non-crystalline In–Ga–Zn oxide with [In]:[Ga]:[Zn] = 4:1:1, O atom (neighbours Ga at 1.79 Å (which has 3 O), Zn at 1.90 Å (4 O), In at 2.08 Å (6 O); 3.0 Å from the defect) at an O vacancy (charge +1; the missing O was bonded to 1 In, 1 Ga and 2 Zn; nearest metals Ga at 1.8 Å, In at 2.3 Å, Zn at 2.3 Å, Zn at 2.5 Å and Zn at 3.4 Å) | LAK on r2SCAN geometries (remark: a learned potential made the glass; it may ionize in a larger cell; this form is never the stable one in HSE06) | spin-up minus spin-down s-electron count in the atomic PAW sphere 0.006 electrons | on-site p spin magnetisation within the PAW radius 0.047 electrons
acid hydrolysis reaction [B(OH)F2–F]⁻(aq) + H3O⁺(aq) (B–F cleavage), reactants plus 3 explicit H2O, etchant conc. 1 M, dissociative mechanism | B3LYP-D4/C-PCM (remark: this method missed its lab check; rough, as its top isn't a saddle) | Gibbs free energy increase at 25 °C between the two points that define the ωB97M-V barrier 65.2 kJ/mol
amorphous ternary oxide containing indium and zinc in a mole ratio of 2 to 1, Zn atom (bonded to 4 O; 3.94 Å from the defect) at an O vacancy holding one H (charge -1; as H on metal; the missing O was bonded to 3 In and 1 Zn; nearest metals Zn at 1.8 Å, In at 1.8 Å, In at 2.2 Å, Zn at 2.9 Å and In at 3.2 Å) | HSE06 on r2SCAN geometries (remark: such values missed their lab check; a learned potential made the glass; it may ionize in a larger cell; metals trap two of the electrons, and in HSE06 such forms are almost never as stable as charge +1) | ⁶⁷Zn quadrupolar coupling constant C_Q -15.8 MHz
amorphous ternary oxide containing gallium and zinc in a mole ratio of 1 to 1, Zn atom (bonded to 3 O; 3.61 Å from the defect) at interstitial H (charge +1; as a hydroxyl; nearest metals Ga at 2.3 Å, Zn at 2.3 Å, Ga at 2.4 Å, Ga at 2.6 Å and Zn at 2.8 Å) | HSE06 on r2SCAN geometries (remark: such values missed their lab check; a learned potential made the glass) | ⁶⁷Zn quadrupolar coupling constant C_Q 43.8 MHz
reactant complex of the gas-phase reaction CoCp(CO) + cyclo[NHSiH2NHSiH2] → CoH(cyclo[NSiH2NHSiH2])Cp(CO), triplet; second reactant: a molecular model of a silazane ring of two Si; surface modeled: silicon nitride | PW6B95-D3(BJ)//ωB97X-D3(BJ) (remark: not checked against measurements; a structure keeps a stray imaginary mode) | enthalpy relative to the separated reactants at 298 K -44.2 kJ/mol
monoclinic HfO2 in P21/c, C on O's site next to C on O's site, charge +2, at a 3-fold site of O, C1 symmetry, local vibrational mode: the only one, mainly a stretch of C-C | RPBE at r2SCAN's lattice (remark: its lab check passed, but had no case like this) | harmonic vibrational frequency 1866 cm⁻¹
amorphous ternary oxide containing indium and gallium in a mole ratio of 3 to 1, O atom (bonded to 4 In at 2.10 to 2.31 Å) (the lower in coupling of 2 such), quenched structure 4, no defects | r2SCAN with semicore states (remark: such values missed their lab check; a learned potential made the glass) | C_Q(¹⁷O) -2.17 MHz
gaseous IrMeCl, name: chloro(methyl)iridium | r2SCAN-D4//ωB97X-D3(BJ) (remark: not checked against measurements; a ground state's spin is unsure; not a one-electron transition, so may not be a spectrum's first strong band) | vertical IP 8.59 eV
third transition state for Ti–O bond cleavage in Ti(OH)2F-OTi(OH)3 (TiO2 cluster model) by HCl in water, 3 further explicit waters, etchant at 1 mol/L, its parts already together, a path on which the metal first binds the new group; at this point: Ti-O breaks | B3LYP-D4/C-PCM | internuclear distance of the scissile Ti–O bond to the leaving group 3.119 Å | imag. freq. (abs. value) 61 cm⁻¹
a-InGaZnO4 (cooling rate 3 K/ps), In atom (neighbours O at 2.05, 2.15, 2.21, 2.23 and 2.56 Å; nearest metal Zn at 3.14 Å; 1.99 Å from the defect) with the most spin in its sphere at an O vacancy (charge +1; the missing O was bonded to 2 In and 1 Zn; nearest metals Zn at 1.9 Å, In at 2.0 Å, In at 2.0 Å, Ga at 3.3 Å and Zn at 3.6 Å) | HSE06 on r2SCAN geometries (remark: a learned potential made the glass; this form is never the stable one in HSE06) | spin-up minus spin-down s-electron count in the atomic PAW sphere 0.055 electrons | on-site p spin magnetisation within the PAW radius 0.035 electrons | d-projected spin population within the atomic PAW sphere 0.007 electrons
isolated slab with 8 metal-atom layers built from bulk ferroelectric Pca21 Hf0.5Zr0.5O2 in the (011) orientation, polar axis along c, alternating Hf and Zr planes, 4 H2O adsorbed on each surface and 1 H⁺ transferred from the positive to the negative surface per 37 Å² cell | r2SCAN+rVV10 (remark: not checked against measurements) | mean Bader charge of H2O bound to no cations (at the polarization's negative face) 0.00 e | d_avg(H2O–cation) for 1-coordinate H2O at the negative polar surface 2.22 Å | mean Bader charge of H2O ligands bound to 1 cation on the face at the negative end of the polarization 0.01 e
H/Si(110) surface, H-covered everywhere but the reaction site, reaction GeH3CH3(g) → GeH2CH3* + H* (dissociative adsorption) at two bonded surface atoms (bare Si and bare Si), lateral cell area of 1.25 nm² | HSE06-D3(BJ)//r2SCAN+rVV10 (remark: r2SCAN+rVV10 missed its lab check on barriers) | activation energy with respect to the adsorbed reactant 0.41 eV | ETS relative to separated reactants -0.25 eV | backward reaction barrier 2.29 eV | overall reaction barrier, maximum energy rise from any state to a subsequent state 0.41 eV
BiPdSe in P213, r2SCAN structure | r2SCAN with spin–orbit coupling + Boltzmann transport with a constant mean free path (remark: the same calculation in r2SCAN missed its lab check; the mean Hall coefficient's sign depends on the scattering that is assumed) | ordinary low-field Hall coefficient RH at 295 K (negative for electrons) 5.92 ×10⁻¹⁰ m³/C
non-crystalline In–Ga–Zn oxide with [In]:[Ga]:[Zn] = 4:2:3, H atom (neighbours In at 1.91 Å (which has 5 O), In at 2.23 Å (5 O), In at 2.27 Å (5 O); nearest O at 2.57 and 2.59 Å) at an O vacancy holding one H (charge -1; as H on metal; the missing O was bonded to 3 In and 1 Zn; nearest metals In at 2.2 Å, In at 2.2 Å, Zn at 2.3 Å, In at 2.3 Å and Ga at 3.2 Å) | LAK on r2SCAN geometries (remark: such values missed their lab check, which had only other elements; a learned potential made the glass; it may ionize in a larger cell; metals trap two of the electrons, and in HSE06 such forms are almost never as stable as charge +1) | ²H quadrupolar coupling constant (C_Q) 0.027 MHz | EFG asymmetry parameter η 0.29
self-trapped holes (a peroxide at charge +2) in amorphous Ga-Zn oxide (Ga:Zn = 1:5), on atoms within a few Å of an O site at the top of the valence band, originally bonded to Zn at 1.89 Å, Zn at 1.90 Å, Zn at 1.92 Å | HISS (remark: a learned potential made the glass; not checked against measurements, and a related check on crystals missed; one site in one model) | (0/2+) transition level below the conduction band 2.35 eV | (0/2+) transition level above the valence band 1.15 eV
transfer of one H atom from adsorbed Cp to the Mo(321) surface to leave adsorbed cyclo[CCHCHCHCH] | r2SCAN+rVV10//rev-vdW-DF2 (remark: the same calculation in rev-vdW-DF2 missed its lab check) | forward activation barrier from the adsorbed reactant 0.70 eV
tetragonal (P42/nmc) ZrO2 with N on 3.12% of the anion sites and F on 3.12% of the anion sites, fully relaxed Zr32O60N2F2 supercell | r2SCAN+rVV10 | cell volume normalised by the number of cation sites 33.77 Å^3
the aqueous cleavage of the Si-N bond of SiH2(NH2)-NHSiH3 (a cluster model of hydrogen-rich nitride or polysilazane) by F⁻, 3 further explicit waters, etchant at 1 mol/L, associative path | ωB97M-V/C-PCM//B3LYP-D4 (remark: this method missed its lab check) | complexation free energy at 25 °C (reactant complex minus separated reactants) 29.5 kJ/mol | ΔG of TS1 for Si-F bond formation at 25 °C with respect to the separate reactants 50.0 kJ/mol | Gibbs free energy of the first intermediate (adduct) relative to the separated reactants at 25 °C 30.8 kJ/mol | Gibbs free energy of the second transition state (H transfer) relative to the separated reactants at 25 °C 44.1 kJ/mol | Gibbs free energy of the second intermediate (adduct) relative to the separated reactants at 25 °C 28.8 kJ/mol | relative Gibbs energy of the third transition state (Si-O bond formation, 25 °C, separated reactants = 0) 66.2 kJ/mol
slab model of the monoclinic ZrO2 (-101) surface (P21/c, free-standing, 8 cation layers), H2O adsorbed on both faces, 2 per 35 Å² on each | LDA on r2SCAN+rVV10 geometries (remark: not checked against measurements) | energy above the monoclinic bulk (space group P21/c), with H2O referenced to the free molecule at 0 K -8.7 meV per cation
pristine W(110), C atom (bonded to 2 H, O and C) of intact adsorbed EtOH, at a coverage of 0.88/nm² | PBEsol ΔSCF on r2SCAN+rVV10 geometries (remark: not checked against measurements) | core-level C 1s binding-energy shift (relative to C bonded to 2 H, O and C in gaseous EtOH, after adding the adsorbate-free surface's work function) -0.74 eV
CH3C(CH)O* → CH3C(C)O* + H* on Cu(111) | RPBE//rev-vdW-DF2 | forward activation barrier from the adsorbed reactant 1.53 eV
α-quartz SiO2(0001) with 9.7 geminal silanols per nm², etch step (*O)2Si(OH)2 + HF(g) → (*O)2SiF(OH) + H2O(g) (HF replacing OH, with a neighbouring group of the surface as the proton's relay), 1.44 nm² cell | transition-state theory on r2SCAN+rVV10 (remark: this method missed its lab check on barriers; a lower path may exist) | log10 of the rate in s⁻¹ at which a free site reacts over the barrier with the gas at 1 Torr, 25 °C -8.9 | log10 of the rate in s⁻¹ at which a free site reacts over the barrier with the gas at 1 Torr, 250 °C -4.3 | log10 of the rate in s⁻¹ at which a free site reacts over the barrier with the gas at 1 Torr, 600 °C -1.9 | log10 of the rate constant (s⁻¹) from the adsorbed state at 25 °C -7.9 | log10 of the rate constant (s⁻¹) from the adsorbed state at 250 °C 0.6 | log10 of the rate constant (s⁻¹) from the adsorbed state at 600 °C 5.1
single interstitial Al atom in a-Y2O3, total charge +1, EF halfway between the band edges, sample mean over cells with the metal at each cell's lowest-energy site | PBEsol on r2SCAN geometries (remark: not checked against measurements; a learned potential made the glass; charge or spin leaves the guest in some cells; the glass settled further in some cells) | insertion energy relative to bulk Al -0.96 eV | solution energy relative to an isolated Al atom -4.77 eV
Rh in Fm-3m, Cu on Rh's site at the top of the slip by 1/6[11-2] on (111) | PBEsol on r2SCAN geometries (remark: not checked against measurements) | E_seg at the site nearest the fault plane, negative for binding -0.131 eV
amorphous ternary oxide containing gallium and zinc in a mole ratio of 5 to 1, Ga atom (with a share of the trapped electrons; neighbours O at 1.90, 1.95 and 2.02 Å; nearest metal Ga at 2.48 Å; 2.84 Å from the defect) at interstitial H (charge -1; as a hydroxyl; nearest metals Ga at 2.5 Å, Ga at 2.6 Å, Ga at 2.6 Å, Ga at 2.7 Å and Ga at 2.8 Å) | DFT (r2SCAN) (remark: not checked against measurements; a learned potential made the glass; metals trap two of the electrons, and in HSE06 such forms are almost never as stable as charge +1; without the cell's charged background, about 0.2 eV higher per unit of positive charge; with the core hole its sign may differ) | initial-state Ga 1s core-level shift (CLS) from the mean Ga binding energy in the defect-free film -0.14 eV | ΔEB(Ga 1s, initial state) with respect to the same site in the defect-free cell -0.41 eV
the reaction CH2CHC* → CHCHC* + H* on Al-terminated Al3Ta(110) | RPBE//rev-vdW-DF2 (remark: not checked against measurements) | reaction energy with each species adsorbed separately 0.29 eV
one Re atom on free-standing monolayer 1H-MoS2 with two neighbouring empty S columns, where it lands | r2SCAN+rVV10 | Bader effective charge of Re, positive for electron loss -0.01 e | Hirshfeld-partitioned spin magnetization on Re 0.26 Bohr magnetons | spin moment of the whole cell (N↑ − N↓) 1 Bohr magnetons | shortest Re–Mo interatomic distance 2.31 Å | shortest Re–S interatomic distance 2.43 Å
SiHF3* → SiF3* + H* on Ir(111) | harmonic transition-state theory on RPBE//rev-vdW-DF2 (remark: the path may rise further; it probably has a faster way to split; only an estimate, as no saddle converged; the reactant is unbound in this method, so this means little) | base-10 logarithm of the forward reaction rate constant in s⁻¹ at 200 °C 12.2 | base-10 logarithm of the forward reaction rate constant in s⁻¹ at 300 °C 12.2 | base-10 logarithm of the forward reaction rate constant in s⁻¹ at 400 °C 12.2
amorphous ternary oxide containing indium and gallium in a mole ratio of 1 to 1, O atom (bonded to 3 In and 1 Ga; 2.70 Å from the defect) at an O vacancy (charge 0; the missing O was bonded to 3 In and 1 Ga; nearest metals Ga at 1.7 Å, In at 2.0 Å, In at 2.5 Å, In at 2.7 Å and In at 3.2 Å) | HSE06 on r2SCAN geometries (remark: such values missed their lab check; a learned potential made the glass; it may ionize in a larger cell; the sign means little, as η is near 1) | C_Q(¹⁷O) 2.09 MHz
AlN(0001), with three F for every four top Al atoms, etch step *AlF + HF(g) → *AlF-F + H (on 1 N) (HF splitting its H-F bond), initial-state bond distances from one N at the site to Al: 1.91, 1.91, 1.91 and 1.91 Å, surface cell of 1.00 nm² | r2SCAN+rVV10 (remark: the polar slab has an unscreened field; the saddle covers only a later part of the step) | Al-F distance at the transition state (a bond that the reaction forms) 1.81 Å | scissile F–H bond length in the transition structure 1.09 Å | lower limit for the imaginary reaction-coordinate frequency of the activated complex 790 cm⁻¹
Pb-doped polar orthorhombic Hf0.5Zr0.5O2 (Pca2₁) with Pb on 3.12% of cation sites and charge-compensating vacancies on 1.56% of O sites, 0 GPa, one Zr16Hf15PbO63 quasirandom supercell, spatially uniform +P to −P switching, tetragonal pathway | DFT-PBEsol (remark: not checked against measurements) | ferroelectric switching barrier 62.2 meV per formula unit | relative energy of the reversed state (initial state = 0, dopants not redistributed) 38.3 meV per formula unit | spontaneous polarization Ps (half the switched charge along c) 49.1 μC cm⁻²
single Pt atom on free-standing graphene with a six-atom vacancy (one ring removed) whose 6 edge atoms are each terminated by one H | rev-vdW-DF2 on r2SCAN+rVV10 geometries (remark: the same calculation in r2SCAN+rVV10 missed its lab check) | E_bind at the most favourable binding site, free-atom reference, positive when bound 2.35 eV | saddle-point energy for permeation relative to the free atom -1.38 eV | energy at the global minimum site vs. adatom on the pristine sheet -0.50 eV | energy at the top of the pass-through path measured from the adatom state on the pristine monolayer 0.47 eV